DFT results

elementary step CHNH2* → CNH2* + H* on Si-terminated MoSi2(10-11) (hexagonal phase); harmonic transition-state theory on r²SCAN+rVV10//rev-vdW-DF2 (remark: the same calculation in rev-vdW-DF2 missed its lab check on barriers); log10 of the forward rate constant in s⁻¹ (200 °C): 7.0; log10 of the forward rate constant in s⁻¹ (300 °C): 8.3; log10 of the forward rate constant in s⁻¹ (400 °C): 9.2; log10 of the backward rate constant in s⁻¹ (300 °C, per site at unit coverages): 7.0